DFT results

| compound | space group | system | method | result |
|---|---|---|---|---|
| ZnBe₂Te₃ | Imm2, No. 44 | (312) surface | r²SCAN+rVV10 | γ_surf 0.52 J/m² |
| Fe₃Co₅ | Cmmm, No. 65 | - | OFR2 | largest local moment 2.81 μB; net magnetization 2.26 T; magnitude of the spin polarisation of the Fermi-level density of states 63 %; min(E_non-FM) − EFM 160 meV per magnetic atom |